First-principles data

| Formula | Symmetry | Functional | Result |
|---|---|---|---|
| CaBe2Sb2 | P-3m1 | the study of doping limits (r2SCAN+rVV10, against HSE06's band edges) | p-type pinning energy relative to the VBM -1.23 eV; E_CBM − E_pin for n-type doping 0.40 eV |
| trirutile-type Al2TeO6 | - | r2SCAN+rVV10 | mass density 5.36 g/cm3; signed distance to the hull of all other phases (positive above) -131 meV/atom; energy of cohesion 5.46 eV atom⁻¹ |